First-principles data

Calculations on PdNiIn2 [Fm-3m] with DFT-LDA yield an energy of formation of -0.32 eV per atom.